DFT results

r2SCAN+rVV10 predicts that LaBrCl₂ (P2₁/m, no. 11) has a band centre from the valence band top (filled shells, Cl 3p) of -1.94 eV.
r2SCAN+rVV10 predicts that Cs2LiAcBr6 (P21/c) has a band centre from the valence band top (filled shells, Br 4p) of -0.91 eV.
r2SCAN+rVV10 predicts that BaIn₄Se₇ (Pmn2₁, no. 31) has a band centre from the valence band top (filled shells, Se 4p) of -1.98 eV.
r²SCAN gives MnFeAlS4 (P4122) a band centre from the valence band top (filled shells, S 3p) of -3.36 eV.